Formula, Case, Theory, Remark, Core-level Ge 2p binding-energy shift (relative to the mean line inside the Ge without the defect) [eV]
(001)Ge/GeO2 structure, Ge atom (bonded to 2 O at 1.76 to 1.98 Å and 2 Ge at 2.42 to 2.45 Å; 2.4 Å from the defect's centre; 1.0 Å into the Ge from the interface) at interstitial H (charge +1; 1.0 Å into the amorphous GeO2 from the interface) in a stack, HSE06 ΔSCF, atoms' shifts narrowly missed their lab check; one small model of the interface, 1.58